Computed values

PBE run on Cd2MgZnCl8, sheet finished: IP = 7.93 eV
LDA run on Mo2SeS3, sheet (remark: doubtful: the cell and its end members may not have kept one structure) finished: mixing enthalpy ΔH_mix with respect to MoS2 and MoSe2 in the same 2D structure = 1.046 meV atom⁻¹